With scalar-relativistic r2SCAN, we obtain for an isolated system of one neutral iron atom and one neutral germanium atom (most stable electronic state found within the spin-unrestricted approach) a spin-squared expectation value ⟨S²⟩ at 1.2 Å of 2.05, a spin-squared expectation value ⟨S²⟩ at 1.3 Å of 2.05, a spin-squared expectation value ⟨S²⟩ at 1.4 Å of 2.06, a spin-squared expectation value ⟨S²⟩ at 1.5 Å of 2.10, a spin-squared expectation value ⟨S²⟩ at 1.6 Å of 2.18 and a spin-squared expectation value ⟨S²⟩ at 1.8 Å of 2.64.